First-principles data

Crystal & System & Method & Remark & Result \\
\hline
Fd-3m Si(110) on Pnma MoO3(100) & - & r2SCAN+rVV10 with HSE06 band edges & - & E$_{v}$(Si) - E$_{v}$(MoO$_{3}$) 2.33 eV; E$_{c}$(Si) - E$_{c}$(MoO$_{3}$) 0.24 eV \\
Pm-3m LaSn3(100) on R-3m PtCoO2(0001) & - & r2SCAN+rVV10 & - & work per unit area to separate the interface into two free surfaces 4.58 J/m²; minimum distance across the interface d$_{min}$ 2.56 angstrom; CPD -1.86 eV \\
tetragonal CuGaTe$_{2}$(103) covered by tetragonal AgAlSe$_{2}$(103) & - & r2SCAN+rVV10 with dielectric-dependent hybrid r2SCAN band edges & not checked against measurements & E$_{v}$(AgAlSe$_{2}$) - E$_{v}$(CuGaTe$_{2}$) -1.51 eV; E$_{c}$(AgAlSe$_{2}$) - E$_{c}$(CuGaTe$_{2}$) 0.14 eV \\
amorphous SiO2/largely crystalline HfO2 with an oxide layer of 75% P and 25% Dy & - & r2SCAN with HSE06's opening & a learned potential made the glass; 4f levels left out & calculated energy gap of the slab 4.803 eV \\
monoclinic HfO$_{2}$(111) covered by rhombohedral Cs$_{2}$O(10$\bar{1}$4) & - & r2SCAN+rVV10 & - & work per unit area to separate the interface into two free surfaces 0.88 J/m²; minimum distance across the interface d$_{min}$ 1.88 angstrom; interface dipole Δ -2.69 eV \\
VIr$_{3}$/InP(110) & - & r2SCAN with HSE06 band edges & this method failed its lab check & electron injection barrier 0.38 eV; hole injection barrier 0.95 eV \\
Au3In on AlSb(001) & - & r²SCAN & - & areal energy density of the interface 0.24 J/m² \\
ZrSi$_{2}$/Si(110), with segregated Pd & - & r²SCAN & - & areal energy density of the interface 0.81 J/m² \\
Fd-3m YIr2(110) on F-43m GaP(110) & - & r2SCAN+rVV10 & this method failed a lab check: work of separation & work per unit area to separate the interface into two free surfaces 2.92 J/m² \\
vertical PtSeTe/WTeS heterostructure of monolayers & - & HSE06 with r2SCAN's spin-orbit shift & - & calculated energy gap of WTeS 1.649 eV; calculated energy gap of PtSeTe 1.131 eV \\
C2/m In2Ge2O7(010) on P42/mnm GeO2(100) & - & r2SCAN+rVV10 with HSE06 band edges & - & E$_{v}$(In$_{2}$Ge$_{2}$O$_{7}$) - E$_{v}$(GeO$_{2}$) 0.43 eV; E$_{c}$(In$_{2}$Ge$_{2}$O$_{7}$) - E$_{c}$(GeO$_{2}$) 0.56 eV \\
Hg0.1875Zn0.8125Se/ZnS0.4375Te0.5625 on ZnSe(001) & - & HSE06+SOC & - & E$_{c}$(ZnS$_{0.4375}$Te$_{0.5625}$) - E$_{c}$(Hg$_{0.1875}$Zn$_{0.8125}$Se) 0.804 eV; E$_{v}$(Hg$_{0.1875}$Zn$_{0.8125}$Se) - E$_{v}$(ZnS$_{0.4375}$Te$_{0.5625}$) -0.486 eV; calculated energy gap of Hg$_{0.1875}$Zn$_{0.8125}$Se 1.659 eV; calculated energy gap of ZnS$_{0.4375}$Te$_{0.5625}$ 1.977 eV \\
As substituting for P at the Au(001)/InP(001) interface & incorporated dose: 1.43x10^14 at/cm2 & HSE & an idealized interface; the same calculation in r2SCAN failed its lab check on Si and Ge & site energy when replacing phosphorus in the interior of InP, with the main interface site taken as zero 0.06 eV; relative energy E$_{rel}$ at the phosphorus site in the 4th atomic plane of InP (main interface site as reference) 0.05 eV; energy change on moving the impurity from the main interface site to the P site in the second atomic layer of InP 0.00 eV \\
BeTl/a-HfO$_{2}$ interface & - & r²SCAN & a learned potential made the glass; this method failed a lab check: effective work function on HfO₂ & EWF 3.439 eV \\
cubic ScF$_{3}$(100) covered by cubic NdSe(100) & - & r2SCAN+rVV10 & this method failed a lab check: work of separation & work per unit area to separate the interface into two free surfaces 0.51 J/m² \\
Tb on InGaP2(001) & - & r²SCAN & - & areal energy density of the interface -3.66 J/m² \\